Calculated properties

near-interfacial V_O in an amorphous La2O3/SiO2 bilayer, both layers amorphous, 3.1 Å deep in the a-La2O3 layer measured from interface 1, bonded to 4 La by HSE06 hybrid DFT (remark: one site in one model; the glass itself may hold the carrier; a charge may be bound only by the small cell; this method missed its lab check; includes rebonding) => vertical trap level E_T − E_V(a-La2O3) for charge -1 → 0 3.62 eV, Franck-Condon relaxation energy in charge state 0 after the vertical transition from -1 0.77 eV, offset ΔQ of the potential energy minima in the configuration coordinate diagram, 0/-1 6.3 amu^½ Å